| Compound | Space group | Case | Functional | Remark | Result |
|---|---|---|---|---|---|
| WOCl4* → WOCl3* + Cl* step on Si-terminated t-WSi2(112) at a CH3 precoverage of 4.8 nm⁻² | - | 1.24 nm² cell | harmonic transition-state theory on r2SCAN+rVV10//rev-vdW-DF2 | the same calculation in rev-vdW-DF2 missed its lab check on clean surfaces' barriers; includes a transfer of charge that depends on the cell, and is probably overstated; the surface itself rearranges; the layer rearranges into a higher form than its reference, and a lower one may exist; DFT didn't follow the whole path; may be too fast, as any rise to the separated fragments isn't counted | log10 of the forward rate constant in s⁻¹ (200 °C) -1.7; log10 of the forward rate constant in s⁻¹ (300 °C) 0.7; log10 of the forward rate constant in s⁻¹ (400 °C) 2.3 |
| 3C-CSi | #216 | Pt_Si, charge +2 | r2SCAN + T-matrix | not checked against measurements; the defect's scattering is probably a little low; a charged defect's resonance can depend on the cell's size | lowest resonant phonon-scattering frequency (sharp or broad, from the scattering phase shifts) 3.4 THz |
| O vacancy near the interface of SiO2 on polar 4H-SiC surfaces | - | 5.2 Å into the amorphous SiO2 from interface 1, the Si face, (0001), of 4H-SiC against SiO2, total charge 0, reaction: Si-Si + NH3 → Si-NH2 + H-Si | DFT (r2SCAN) | one path at one site in one model; an end point may not be fully relaxed; the path dips below its start; the reactants have a lower arrangement; not checked against measurements | energy of the initial state relative to the neutral site alone and NH3 in the gas 0.10 eV |
| splitting of surface-bound SiClCH3 into surface-bound SiCH3 and one chlorine adatom on the silicon/titanium-terminated (131) face of C54 TiSi2 (a-axis shortest, c-axis longest) | - | - | harmonic transition-state theory on RPBE//rev-vdW-DF2 | - | log10 of the forward rate constant in s⁻¹ (200 °C) 11.4; log10 of the forward rate constant in s⁻¹ (300 °C) 11.5; log10 of the forward rate constant in s⁻¹ (400 °C) 11.6; log10 of the backward rate constant in s⁻¹ (300 °C, per site at unit coverages) 1.9 |